{"formula": "Ba₂ZrSnO₆", "sg": "P4/mmm", "case": "under biaxial strain of +3% in the (100) plane, other dimensions fixed", "xc": "PET-OMAD-S (machine-learned potential)", "E_strain [meV atom⁻¹]": 26.89, "mean biaxial stress (tension positive) [GPa]": 9.206}
{"formula": "Ni₂AgIn", "sg": "P6̄m2", "case": "under biaxial strain of +1.5% in the (0001) plane", "xc": "MACE-MPA-0 (machine-learned potential)", "E_strain [meV atom⁻¹]": 3.120, "mean biaxial stress (tension positive) [GPa]": 1.950}